Calculated properties

* lutetium molybdate (Lu<sub>2</sub>Mo<sub>3</sub>O<sub>12</sub>) in P-42<sub>1</sub>m: r2SCAN + spin-orbit coupling r2SCAN+SOC band gap 3.89 eV
* Zn6VO4(PO4)3 in P1: r2SCAN + spin-orbit coupling r2SCAN+SOC band gap 3.81 eV
* RhSbSe<sub>4</sub> in C2/m: r2SCAN + spin-orbit coupling r2SCAN+SOC band gap 0.41 eV
* C<sub>5</sub>H<sub>6</sub>N<sub>2</sub>S in C2/c: r2SCAN + spin-orbit coupling r2SCAN+SOC band gap 2.85 eV
* Bi<sub>2</sub>CuPaS<sub>6</sub> in R3: r2SCAN + spin-orbit coupling r2SCAN+SOC band gap 0.94 eV
* GeSeBr<sub>2</sub> in Pnna: r2SCAN + spin-orbit coupling r2SCAN+SOC band gap 2.25 eV
* Cs<sub>3</sub>KNa<sub>2</sub>As<sub>2</sub> in P3m1: r2SCAN + spin-orbit coupling r2SCAN+SOC band gap 0.64 eV
* SrHfV<sub>2</sub>O<sub>8</sub> in C2/m: r2SCAN + spin-orbit coupling r2SCAN+SOC band gap 3.47 eV